DFT results

According to r2SCAN, Al substituting for Sc at the Σ11 (113)[1-10] symmetric tilt grain boundary in L12 Al3Sc (substituting on the most open Sc site, one antisite atom per 1.11 nm²) (remark: not checked against measurements) has an E_seg relative to a substitutional site in bulk Al3Sc (negative if bound) of 0.02 eV.